DFT results

Compound	Space group	Case	Method	Result
rhombohedral SnGe4S2Te3(11-20) slab	No. 160	8.1 Å thick film	SOGGA	ionization potential 4.75 eV
Ta2Nb2CN3	Cm	Bi substituting for Nb (next to 2 C and 4 N), 25% Bi	WC	density of states within about 0.4 eV of the Fermi level 0.350 states/eV per atom
hexagonal Ta2Mn3Si(10-10) slab	No. 194	12.5 Å thick film	HISS	density of states within about 0.2 eV of the Fermi level 0.350 states/eV per atom; largest spin moment on one atom 4.156 μB
triclinic NiV2F12	No. 2	two-dimensional structure, layer count 2	HSE06	electron affinity 6.68 eV
Cs4AuBr3	Cmmm	neutral Br vacancy (site 2 of 2), 32-atom cell	r2SCAN	calculated widest gap near the Fermi level 3.078 eV; calculated gap between filled and empty levels 0.457 eV
Hf3C2	R-3m	-	r2SCAN	density of states within about 0.2 eV of the Fermi level 0.471 states/eV per atom
monoclinic K3ScH6	No. 12	-	PBEsol	calculated band gap 2.73 eV
CdI2-type zirconium(IV) telluride	-	Ru on the Zr site (Ru(Zr)), 1 out of 9	r2SCAN+rVV10	density of states within about 0.4 eV of the Fermi level 0.324 states/eV per atom